Computed values

When Ni(Si) in Cr3Si-type Mo3Si (1 in every 8 substituted) is calculated with r2SCAN, the a is 4.886 Å, the avg. dopant–NN distance (12 neighbors) is 2.724 Å and the change in cell volume per atom is -0.242 %.
When V(Pd)⁰ (4-fold site) in Y2Pd3RhGe4 (P-4m2) (40-atom host supercell, chemical potentials taken from the elemental phases) is calculated with optB88-vdW (remark: doubtful: it includes the strain energy of another functional's geometry), the formation energy E_f is 1.20 eV.
When ordered HfPtS1.5Se2.5 (P3m1) is calculated with EV93, the calculated largest gap near EF is 0.380 eV and the calculated gap between the highest occupied and lowest unoccupied levels is 0.380 eV.
We ran PBEsol on MnFeB3 (Cmcm) and found that its lowest q = 0 optical phonon frequency ν_opt (minus sign if imaginary) is 151.0 cm-1.